When Bi5Ru2O12 (C2/m, monoclinic) is calculated with DFT-r2SCAN, the maximum integrated spin magnetization within an atomic sphere is 1.24 μB. We ran DFT-r2SCAN on SrCo2Si (R-3m, rhombohedral) and found that its maximum integrated spin magnetization within an atomic sphere is 1.69 μB.